Calculations on LiO6W2 [Immm] with r2SCAN yield a shear modulus of 114 GPa and a Young's modulus of 262 GPa.

Calculations on the (01-15) surface plane of Al3AuHf2 [R-3m] with r2SCAN yield a surface energy of 1.92 J/m2.

Calculations on indium sesquitelluride [Cc] with HSE06 yield a theoretical band gap of 1.30 eV. As measured, In2Te3 (sphalerite, F-43m) has a band gap of 1.04 eV.

With r2SCAN, we obtain for In2NSr6 [Fm-3m] a largest atomic moment of 0.31 μB, a magnetisation of 0.09 T and a size of the spin polarisation at Fermi level of 31 %.

With HSE06, we obtain for In20La11O48Sc [F222] a theoretical least direct gap of 3.63 eV, a theoretical band gap with spin-orbit coupling of 3.63 eV, a density of 6.55 g/cm³ and an energy above competing phases of 54 meV/atom.

With HSE06+D3, we obtain for BeCu2SiTe4 [I-42m] a volume of 23.9 Å³/atom.

Calculations on As3Ba4 [I-43d] with r2SCAN+rVV10 yield a shear modulus of 15 GPa and a Young's modulus of 39 GPa.

With PBEsol, we obtain for MnTa2V3 [R-3m] a density of 11.15 g/cm³, an energy above competing phases of -55 meV/atom and a states at Fermi level of 0.44 per eV per atom.

With the study of a defect (r2SCAN+rVV10, against HSE06's band edges, with one trapped carrier's self-interaction removed), we obtain for the point defect In_Cd in Cd2Te3Zn [Cc] a defect's formation energy in mid-gap, under the growth that favours it of 0.14 eV.

With r2SCAN+rVV10, we obtain for N4YZr4 [C2/m] a formation energy of -1.80 eV/atom.

Calculations on Bi4Te3Se3 [R3m] with r2SCAN+rVV10 yield a shear modulus of 19 GPa and a Young's modulus of 48 GPa.

Calculations on NZr2 [I4_1/amd] with r2SCAN yield a shear modulus of 92 GPa and a Young's modulus of 234 GPa.

Calculations on CdClHgP [Pmma] with r2SCAN+rVV10 yield a shear modulus of 11 GPa and a Young's modulus of 29 GPa.

Calculations on the point defect H_i in N4TaY3 [Cmmm] with r2SCAN yield a binding energy of one added H atom of -0.60 eV, a volume that one added H atom takes up of 4.5 Å³ and a change of the cell's net moment with one H atom added of 0.00 μB.

Calculations on ordered Bi2Te2.5S0.5 [Cm] with r2SCAN+D4 yield a net magnetic moment of 0.00 μB/atom.

With r2SCAN, we obtain for the (111) surface plane of MnNb36Si23 [Pmm2] a surface energy of 2.40 J/m2.